First-principles data

Sc2ZnAl3 (R-3m, rhombohedral), +1.5% isotropic strain within the (0001) plane by LDA -> density of states within about 0.2 eV of the Fermi energy 0.718 states/eV per atom, energy relative to the unstrained structure 5.320 meV per atom, mean in-plane normal stress in the tension-positive convention 3.197 GPa
Ag8In (I4/mmm, tetragonal) by WC -> density of states within about 0.2 eV of the Fermi energy 0.280 states/eV per atom